First-principles data

formula & symmetry & theory & shear modulus (VRH average) [GPa] & VRH Young's modulus [GPa] & single-crystal elastic constant C11 [GPa] & single-crystal elastic constant C12 [GPa] & single-crystal elastic constant C13 [GPa] & single-crystal elastic constant C33 [GPa] \\
\hline
ZrVGa & I4/mmm & PET-OMat-S (machine-learned potential) & 50.53 & 133.5 & 150.3 & 130.4 & 78.68 & 243.6 \\